Calculated properties

ZrCoBi (space group F-43m), (111) surface, no spin; r2SCAN+rVV10 (remark: may be polar); surface energy γ 1.9 J/m²
KCoN (space group P21/c), (012) surface; r2SCAN (remark: may be polar); surface energy γ 0.5 J/m²
CaNi4P3 (space group Pnma, No. 62), (100) surface, no spin; r2SCAN; surface energy γ 0.8 J/m²
Na2CN2 (space group C2/m, No. 12), (010) surface; r2SCAN; surface energy γ 0.3 J/m²